DFT results

ordered Sn0.5Si0.5O2 in C2221, No. 20
functional: MACE-MPA-0 (machine-learned potential)
compression modulus: 19 GPa

BN (1 1 0) in F-43m, No. 216, d_slab = 7.7 Å
functional: SevenNet-0 (machine-learned potential)
E_surf: 2.58 J/m^2